formula  case  functional  remark  result
an N vacancy near the interface of Al2O3 on Al0.25Ga0.75N(0001)  1.5 Å into the Al0.25Ga0.75N from interface 1, the Ga face, (0001), of Al0.25Ga0.75N against Al2O3, at a site bonded to 1 Al + 3 Ga  DFT-HSE06  one site in one model; a metastable level; the defect moves or rebonds away from this site; not converged with the cell's size; this method missed its lab check  (+3/+2) charge transition level above the VBM of Al0.25Ga0.75N 1.67 eV; (+3/+2) charge transition level below the CBM of Al0.25Ga0.75N 2.05 eV; trap energy E_T − E_V for the +3/+2 transition, with respect to the a-Al2O3 valence band 1.89 eV; trap depth below the conduction band of amorphous Al2O3, +3/+2 transition 3.55 eV; (+2/+1) charge transition level above the VBM of Al0.25Ga0.75N 1.57 eV; (+2/+1) charge transition level below the CBM of Al0.25Ga0.75N 2.15 eV
an N vacancy near the interface of Si3N4 on the polar faces of Al0.25Ga0.75N  0.8 Å into the Al0.25Ga0.75N from interface 2, the N face, (000-1), of Al0.25Ga0.75N against Si3N4, at a site bonded to 3 Ga + 1 Si  DFT-r2SCAN  one site in one model; the same calculation in HSE06 missed its lab check  (+3/+1) charge transition level above the VBM of Al0.25Ga0.75N 0.13 eV; (+1/0) charge transition level above the VBM of Al0.25Ga0.75N 2.23 eV; (0/-1) charge transition level above the VBM of Al0.25Ga0.75N 2.45 eV